First-principles data

* La3PdAl3Ge2 (space group P-62m): r2SCAN Bader volume averaged over La sites 22.7 Å3, Bader volume averaged over Pd sites 27.9 Å3, Bader volume averaged over Al sites 17.2 Å3, Bader volume averaged over Ge sites 28.9 Å3